Computed values

| formula | space group | case | theory | remark | result |
|---|---|---|---|---|---|
| a-Al2O3 with a surface OH coverage of 7.2 per nm² | - | reaction Mo(C6H6)2 → Mo(C6H6)* + C6H6 at a full inhibitor layer of (dimethylamino)trimethylsilane (bound by SiMe3(NMe2) + H* → SiC3H9* + C2H7N; 2.7 per nm²), less one molecule per cell,, supercell area of 1.11 nm² | rev-vdW-DF2//r2SCAN+rVV10 | not checked against measurements; from a constrained structure, not a true saddle; one patch of a glass that a learned potential made; the slab has a lower form; the true top may be higher | activation barrier (from the adsorbed state) 1.49 eV |
| hexagonal YGa2 | P6/mmm, No. 191 | - | r2SCAN + Boltzmann transport with electron-phonon scattering | this method missed its lab check on Hall coefficients for a constant mean free path; the lattice has imaginary phonons at 295 K in one or more functionals; the phonons aren't converged | ordinary weak-field Hall coefficient at 295 K (negative if electron-like) (field along a) 3.26 ×10⁻¹⁰ m³/C; ordinary weak-field Hall coefficient at 295 K (negative if electron-like) (field along c) 4.87 ×10⁻¹⁰ m³/C; ordinary weak-field Hall coefficient at 295 K (negative if electron-like) (averaged over directions) 3.79 ×10⁻¹⁰ m³/C; phonon-limited Hall mobility at 295 K (from the means over directions) 14 cm²/(V s) |
| AlEt3 adsorbed on fluorinated monoclinic HfO2(-111), with 18.3 F per nm² | - | non-dissociative adsorption, θ = 0.76 nm⁻² | r2SCAN+rVV10 | partly dissociated, with a bond stretched by over 18%; the surface is metastable, as it has a lower form; a bond of the surface opens | net Bader charge on the adsorbate 0.38 e; vacuum level shift on adsorption -0.70 eV |
| reaction HCl + GeH2(OH)(SiH3) → H2O + GeH2Cl(SiH3) in aqueous solution | - | 1 molar in pure water, molecules treated as undissociated, explicit solvent omitted | ωB97M-V/SMD//B3LYP-D4 | checked against only a few measurements | Gibbs energy of reaction at 25 °C -53.7 kJ/mol; electronic energy of reaction -69.0 kJ/mol |
| Co(CO)4 adsorbed on Co/Si-terminated CoSi2(110) | - | - | r2SCAN+rVV10//rev-vdW-DF2 | the same calculation in rev-vdW-DF2 missed its lab check on binding energies; a pose with a barely broken bond is lower; some starts fell apart, so it may be short-lived | harmonic free energy of adsorption at 10 Pa (200 °C) -0.53 eV; harmonic free energy of adsorption at 10 Pa (300 °C) -0.22 eV; harmonic free energy of adsorption at 10 Pa (400 °C) 0.08 eV |
| gas-phase ion-pair formation e⁻ + SiH3(iPr) → SiH2(iPr)⁺ + H⁻ + e⁻ | - | - | ωB97M-V//ωB97X-D3(BJ) | not checked against measurements | thermochemical threshold energy at 0 K 10.01 eV |
| the aqueous oxidation of the Si-H bond of Si(OSiH3)(SiH3)2-H (a cluster model of silicon's native oxide) by HO2⁻ | - | 3 further explicit waters, etchant at 1 mol/L, multistep oxidation | ωB97M-V/C-PCM//B3LYP-D4 | this method missed its lab check; no saddle was found, so a constrained structure stands in for it | Gibbs energy of the first transition state relative to the separated reactants (Si-O forms, 25 °C) 19.8 kJ/mol |
| supported Co_6 cluster on bare GaN(10-10) | - | unreacted adsorbed state | r2SCAN+rVV10 | this method missed its lab check; the flat form isn't level | energy of the heaped or upright form less the flat-lying form 0.10 eV |
| a 5-atom Cu cluster on Si0.5Ge0.5(100)-(2×1), with one H on each dimer atom | - | lowest form found, unreacted with the surface | rev-vdW-DF2 | the same calculation in r2SCAN+rVV10 missed its lab check; an atom lies within the surface; includes the cost of raising sunken adatoms to the surface; rests on an intact structure that is metastable against reacting with the surface | binding energy per atom against isolated adatoms (positive if bound) 0.67 eV; energy to detach one atom as an isolated adatom 0.91 eV |
| beta-Si3N4 | - | vacancy-vacancy pair (VSi–VN), N sublattice position coordinated by 3 Si atoms, mean separation 1.73 Å, total spin magnetization 0 μB (charge state -1), 1 μB (charge state -2), metastable state of the -1 defect | r2SCAN + one-dimensional multiphonon theory with HSE06 coupling | a lower electronic state was found; one charge is never the lowest (negative U); near or past the s-wave limit, so it only shows fast capture; such values missed their lab check badly, and real capture can be far faster | direct multiphonon capture cross-section at 300 K (hole capture at charge -2) 2.2e-14 cm² |
| the gas-phase addition MoO2Cl2 + BCl3 → MoO(BCl2O)Cl3 | - | - | r2SCAN-D4//ωB97X-D3(BJ) | not checked against measurements | reaction enthalpy at 298 K -53.6 kJ/mol |
| MgO | Fm-3m | As on Mg's site, charge +1, no free-carrier scattering, 1e20 defects/cm³ | HSE06 (partly with r2SCAN force constants) + T-matrix and Boltzmann transport | the same calculation in r2SCAN missed its lab check on dopants that give free carriers; the defect's scattering is probably a little low | mean phonon-defect scattering rate from the force-constant change alone (2 THz) 0.034 ns⁻¹; mean phonon-defect scattering rate from the force-constant change alone (3 THz) 0.39 ns⁻¹; mean phonon-defect scattering rate from the force-constant change alone (4 THz) 4.2 ns⁻¹; mean phonon-defect scattering rate from the force-constant change alone (6 THz) 130 ns⁻¹; mean phonon-defect scattering rate from the force-constant change alone (8 THz) 59 ns⁻¹; mean phonon-defect scattering rate from the force-constant change alone (12 THz) 140 ns⁻¹ |
| amorphous InGaZnO4 quenched at 270 K/ps | - | O atom (bonded to 1 In, 1 Ga and 1 Zn; 3.80 Å from the defect) at an O vacancy holding one H (charge +1; as H on metal; the missing O was bonded to 2 In, 1 Ga and 1 Zn; nearest metals In at 2.0 Å, Zn at 2.2 Å, In at 2.8 Å, Ga at 3.3 Å and Ga at 3.5 Å) | r2SCAN | such values missed their lab check; a learned potential made the glass; includes a lasting rearrangement of the glass | quadrupole coupling C_Q of ¹⁷O 3.43 MHz; field-gradient asymmetry η 0.44 |
| c-In2O3 | - | vacant In site (VIn), In sublattice position coordinated by 6 O atoms, mean separation 2.19 Å, total spin magnetization 0 μB (charge state -1), 1 μB (charge state -2), metastable state of the -1 defect | HSE06 | one charge is never the lowest (negative U); a lower electronic state was found; the host itself traps this carrier about as well | transition level above valence band (-1/-2) 0.09 eV; transition level below conduction band (-1/-2) 2.51 eV |
| Te-substitutional Ga in freestanding ML 2H-MoTe2 | - | - | rev-vdW-DF2 | such values missed their lab check | transition level above valence band (+1/0) -0.09 eV; transition level below conduction band (+1/0) 1.20 eV; transition level relative to the vacuum level (+1/0) -5.17 eV; transition level above valence band (0/-1) 0.52 eV; transition level below conduction band (0/-1) 0.59 eV; transition level relative to the vacuum level (0/-1) -4.56 eV |
| α-cristobalite SiO2(101) with 4.9 single silanols per nm² | - | Zr atom (in C9H17N2Zr; bonded to 2 N and 5 C, and to O of the surface) of the adsorbed product of the step O-H* + ZrCp(NMe2)3 → O-Zr(C5H5)(NMe2)2* + HNMe2, coverage 0.61 per nm² | r2SCAN ΔSCF on r2SCAN+rVV10 geometries | its lab check passed, but had no case like this; its calibration, in a metal, may not carry over; the product may have lower forms; less sure for a transition metal in a compound | core-level Zr 3d5/2 binding energy (from the vacuum level of the adsorbate-free surface, calibrated to one measured line) 186.42 eV |